| Formula | Symmetry | Case | Functional | Remark | Result |
|---|---|---|---|---|---|
| B2 PdCu | - | Pb-on-Pd substitution (PbPd), substitution level 1/16 | SOGGA11 | doubtful | density of electronic states g(E) within roughly 0.4 eV on either side of the Fermi level 0.687 states/eV per atom |
| rutile nickel fluoride | - | Sb-on-Ni substitution (SbNi), substitution level 1/8 | r²SCAN+rVV10 | - | substitution energy 3.03 eV |
| Y2PtAl(110) slab | #123 | 12.5 Å thick film | DFT-LDA | - | computed bandgap 0.00 eV |
| PtAg5 | #189 | - | BEEF-vdW | - | density of electronic states g(E) within roughly 0.2 eV on either side of the Fermi level 0.286 states/eV per atom |
| MoRu6 | - | (001) film, about 12 Å thick ({210} on the underlying cubic axes) | DFT (PBEsol) | - | density of electronic states g(E) within roughly 0.2 eV on either side of the Fermi level 1.162 states/eV per atom |
| CsBrF6 | R-3m | Te substituting for Br, 1 in 4 | hybrid DFT (HSE06) | doubtful: it includes the strain energy of another functional's geometry | substitution energy -6.69 eV |
| TaMo6(100) slab | #139 | 7.9 Å thick film | HISS | - | computed bandgap 0.00 eV |
| Sr8BiSb3O2 | #38 | - | DFT (PBEsol) | - | V/N 30.2 Å^3/atom |
| rhombohedral trinickel diselenide(10-10) slab | #155 | 10.3 Å thick film | DFT-LDA | - | workfunction 5.22 eV |
| MgLa3Ce3Sn | #115 | - | PET-OMat-S (machine-learned potential) | - | θD from elastic constants 177.8 K |
| Ni8Al | #139 | - | EAM (force field) | - | K0 177 GPa |
| Pt2Co3Cu3 | C222 | - | DFT (r2SCAN) | - | total magnetic moment per atom 0.83 μB/atom |
| GaSBr | #31 | ultrathin sheet, 1-layer slab | r²SCAN+D3(BJ) | - | cleavage energy Ecl 0.22 J m-2 |
| ScPd7Ge2(100) slab | #139 | 6.0 Å thick film | SevenNet-l3i5 (machine-learned potential) | - | E_surf 1.16 J m-2 |
| Ag3PO4 | R3c | neutral Ag vacancy, 32-atom cell | DFT-LDA | - | computed largest eigenvalue gap in the neighborhood of the Fermi level 0.768 eV; computed ε(lowest unoccupied) − ε(highest occupied) 0.000 eV |
| TlAsS2 | #2 | ultrathin sheet, 1-layer slab | SG4 | - | electron affinity (EA) 3.39 eV |
| SrYIr4 | #216 | La-on-Sr substitution (LaSr), substitution level 1/4 | DFT (r2SCAN) | - | density of electronic states g(E) within roughly 0.4 eV on either side of the Fermi level 0.724 states/eV per atom |
| C40 tantalum disilicide | - | - | AM05 | - | density of electronic states g(E) within roughly 0.4 eV on either side of the Fermi level 0.297 states/eV per atom |
| Ni3Au4 | #139 | Ga-on-Au substitution (GaAu) (13-fold site), substitution level 1/20 | r²SCAN+rVV10 | - | density of electronic states g(E) within roughly 0.4 eV on either side of the Fermi level 0.860 states/eV per atom; total spin moment ms of the cell 4.355 Bohr magnetons; maximum local spin moment 0.692 Bohr magnetons |
| YScAs2O8 | #119 | neutral missing As atom (VAs) (site 1 of 2), 36-atom simulation cell, with respect to the elemental phases | r²SCAN+rVV10 | - | energy of formation 12.55 eV |
| InGaTe3(100) slab | #5 | 6.4 Å thick film | DFT (PBEsol) | - | computed min. direct gap 0.551 eV |
| PdCd | - | (110) film, about 11 Å thick, with Ag for the outermost Cd | TM | - | workfunction 4.75 eV |
| Hf5Te4 | I4/m | (110) surface, 15.0 Å film | HSE03 | - | workfunction 3.47 eV |
| Rh2NiAl | #225 | Cu-on-Ni substitution (CuNi), substitution level 1/8 | DFT (r2SCAN) | - | density of electronic states g(E) within roughly 0.4 eV on either side of the Fermi level 0.643 states/eV per atom; spin polarization near EF -62.53 %; total spin moment ms of the cell 15.29 Bohr magnetons; maximum local spin moment 1.132 Bohr magnetons |